PBE gives CuCrF4 (space group Cmmm) a cell volume per atom of 12.8 A^3/atom.

PBE0 gives a neutral In-on-As antisite (site 3 of 3) in In2Al3As5 (space group C2) (40-atom cell) a calculated energy of the lowest unoccupied state relative to the highest occupied state of 1.230 eV.

PBEsol predicts that the Ba-Au compound BaAu5 (space group P6/mmm) has a mean density of states in a window of roughly ±0.4 eV centred on E_F of 0.393 states/eV per atom.

PBE0@PBE predicts that the (100) surface of Ge2Si3 (space group C2/m) (9.8 Å film, hydrogen-capped) has a calculated bandgap of 2.25 eV.

WC gives Mn (space group Fm-3m) (remark: doubtful) a mean density of states in a window of roughly ±0.4 eV centred on E_F of 1.434 states/eV per atom.

PBEsol predicts that ISbSe (space group Pnma) has a ΔH_f of -0.41 eV per atom. As measured, it has a formation enthalpy of -22.3 kcal/mol (vapour pressure measurement).

PBE predicts that BaCl2F2Sr (space group Imma) has an average nearest-neighbor distance around Ba (CN = 4) of 2.677 Å.

PBE gives an Al2O7Si2(001) slab (space group C2/c) (film thickness 4.4 Å) an ionization potential of 6.27 eV.